Computed values

crystal & symmetry & case & method & remark & ²⁷Al isotropic hyperfine coupling constant [MHz] & ²⁷Al dipolar hyperfine coupling b (A_∥ = a_iso + 2b) [MHz] \\
\hline
θ-Al2O3 & C2/m & Hf on Al's site next to interstitial H, charge +1, spin 1/2, on the Al site with 6 O at a mean 1.93 Å, about Cs symmetry, nucleus: Al with 6 O at 1.82 to 2.02 Å, 4.09 Å from the atom with the most spin, mean of 2 alike & DD-PBE0 on HSE06 geometries & this charge is never the stable one; the isotropic part lacks core polarization & 41.5 & 1.85 \\
w-aluminum nitride & - & oxygen-oxygen pair (ON–ON), charge +1, spin 1/2, about Cs symmetry, nucleus: Al with 4 N at 1.88 to 1.90 Å, 5.3 Å from the atom with the most spin & DD-PBE0 on HSE06 geometries & this charge is never the stable one; the isotropic part lacks core polarization & 41.9 & 2.07 \\